Calculated properties

At the HSE06-D3(BJ)//r2SCAN+rVV10 level, the etch step (*Si)2(*SiCl)SiCl + Cl2(g) → (*Si)(*SiCl)SiCl2 + *SiCl (Cl2 breaking the Si-Si back bond) on Si(100)(2×1)-Cl, one Cl atop each dimer atom (1.18 nm² supercell) (remark: not checked against measurements) shows an adsorption energy E_ads prior to reaction, with negative values for exothermic adsorption of -0.16 eV and a ΔE from the separated reactants to the product of -1.46 eV.
At the RPBE//r2SCAN+rVV10 level, the etch step (*O)2SiF2 + HBr(g) → (*O)SiBrF2 + *OH (HBr breaking the Si-O back bond; once the site has reacted with 1 HF) on hydroxylated α-cristobalite SiO2(101) (4.9 OH/nm², single silanols) (cell area 1.63 nm²) (remark: not checked against measurements) shows an adsorption energy ΔE_ads of the unreacted species (more negative = more strongly bound) of -0.05 eV, a reaction energy ΔE_r (product relative to isolated reactants) of 0.75 eV and a ΔE_rxn (separated reactants → product, best site found) of 0.37 eV.
According to r2SCAN+rVV10, the reaction Ge2H6(g) + H* → GeH3* + GeH4(g) (exchange with a surface group; the molecule's Ge atom gives one of its own H atoms to the leaving group, and takes the surface's) at a surface Si atom on H-covered Si0.5Ge0.5(001)-2×1, strained to the lattice of Si (−2.0%) (2.36 nm² cell) (remark: not checked against measurements; one random arrangement of the alloy) has an E_ads of the unreacted molecule (negative = bound) of -0.36 eV, an energy of reaction between isolated reactants and isolated products of -0.15 eV, an energy of reaction from isolated reactants to adsorbed products, before any product desorbs of -0.31 eV and an E_des (product) of 0.15 eV.
According to rev-vdW-DF2//r2SCAN+rVV10, the reaction H(g) + CH3* → CH2* + H2(g) (abstraction by a radical) at a surface Si atom at a step's edge on otherwise H-covered 4H-SiC(000-1) with bilayer steps (a neighbouring Si bears H, 2.62 nm² cell) (remark: not checked against measurements) has an E_ads of the unreacted molecule (negative = bound) of -0.08 eV, an energy of reaction between isolated reactants and isolated products of -0.32 eV, an energy of reaction from isolated reactants to adsorbed products, before any product desorbs of -0.37 eV and an E_des (product) of 0.05 eV.
According to r2SCAN+rVV10, the etch step (*N)3Si(NH2) + H2O(g) → (*N)2Si(NH2)(OH) + *NH (H2O breaking the Si-N back bond) on a-Si3N4 with 4.3 NH2/nm² and 4.3 NH/nm² (initial coordination shell of the reacting Si: 4 N at 1.72, 1.75, 1.77 and 1.77 Å, scissile bond 1.77 Å, supercell area 1.16 nm²) (remark: not checked against measurements; one patch of a glass that a learned potential made; one site of one small amorphous model; the surface is metastable, as it has a lower form) has an adsorption energy ΔE_ads of the unreacted species (more negative = more strongly bound) of -0.72 eV and a ΔE_rxn (separated reactants → product, best site found) of -0.78 eV.
According to RPBE//r2SCAN+rVV10, the ligand transfer F* + BCl3 → Cl* + BFCl2, which hands Cl to a top In atom (originally bonded to 6 F) on InF3 (01-12) surface (1.17 nm² supercell) (remark: not checked against measurements) has an adsorption energy E_ads prior to reaction, with negative values for exothermic adsorption of -0.26 eV, an E_rxn, isolated reactants to isolated products of -0.75 eV, an energy of reaction from the isolated reactants to the adsorbed products, without desorption of -0.53 eV and a reaction energy of the product desorption step of -0.23 eV.
At the r2SCAN+rVV10 level, the reaction SiCl4(g) → SiCl3* + Cl* (dissociative adsorption) at two bonded surface atoms (bare Ge and bare Ge) on otherwise H-saturated Ge(110) (1.36 nm² supercell) (remark: not checked against measurements) shows an E_ads of the unreacted molecule (negative = bound) of -0.36 eV and a ΔE_rxn from the separated reactants to the product of -1.50 eV.
According to HSE06-D3(BJ)//r2SCAN+rVV10, the ligand transfer F* + Ga(CH3)3 → CH3* + GaF(CH3)2, which hands CH3 to a top Hf atom (originally bonded to 5 F and 3 O) on fluorinated (-111) surface of monoclinic HfO2 with 18.3 F atoms per nm² (1.31 nm² supercell) (remark: not checked against measurements; the starting site has a lower form; the surface is metastable, as it has a lower form) has an adsorption energy E_ads prior to reaction, with negative values for exothermic adsorption of -0.64 eV, an E_rxn, isolated reactants to isolated products of 0.93 eV, an energy of reaction from the isolated reactants to the adsorbed products, without desorption of -0.07 eV and a reaction energy of the product desorption step of 1.00 eV.